DFT results

HSE06 hybrid DFT predicts that RbRaVS4 (P21/m) has a calculated direct gap E$_g$^dir of 2.63 eV, a calculated band gap in the presence of spin-orbit coupling of 2.56 eV and a calculated minimum vertical band gap in the presence of SOC of 2.62 eV. r2SCAN shifted to the HSE06 gap + spin-orbit coupling gives Na3Bi2ScS6 (C2/m) a RI (λ = 589 nm, ⊥ ab plane) of 2.87, an a-axis refractive index at 589 nm of 3.54 and an index of refraction for b-polarized light (589 nm) of 3.55. r2SCAN meta-GGA predicts that TaPd$_6$Te (P4/mmm) has a bulk elastic modulus of 157 GPa. r2SCAN meta-GGA gives Ni3Pt2 (I4/mmm) a free-carrier plasma energy without interband screening of 6.80 eV, a minimum unscreened plasma energy over polarizations of 5.95 eV, a plasmonic quality factor −ε$_1$/ε$_2$ at 633 nm of 0.85, an absorptance averaged over the solar spectrum in the opaque limit of 25 %, a daylight transmittance of a 10 nm film of 21 % and a width of the hyperbolic region of 0.00 eV.